[RPBE] Hf₂SnS₅O, 2D sheet (remark: doubtful): E_vac − E_VBM = 6.17 eV
[optB86b-vdW] trigonal InAl₂N₃ in P3m1, (112̄0) surface plane, thickness t = 9.8 Å: EA = 4.31 eV
[DFT-LDA] SbGaSe2Te in R3m: calculated band gap Eg = 0.00 eV
[HSE06@PBE] Cd3ZnSe2Te2 in Cm, (010) surface, 8.9 Å film: EA = 3.89 eV
[DFT (PBE)] orthorhombic W₂MoGe₂Si₄ in Imm2, (010) surface plane, thickness t = 14.7 Å: mean density of states in a window of roughly ±0.2 eV centred on EF = 0.487 states/eV per atom
[DFT-LDA] monoclinic VSnS₂Se₂ in Pm, 2D sheet, layer count 1 (remark: doubtful: it includes the strain energy of another functional's geometry): formation energy = -0.53 eV atom⁻¹
[r2SCAN meta-GGA] tetragonal Fe₆AlAsN₂ in I4̄2m, (100) surface plane, thickness t = 5.2 Å (remark: doubtful): electron work function = 4.11 eV
[r²SCAN+rVV10] MoPt in Pmma: mean density of states in a window of roughly ±0.2 eV centred on EF = 0.640 states/eV per atom, average Fermi velocity = 4.099 10⁵ m/s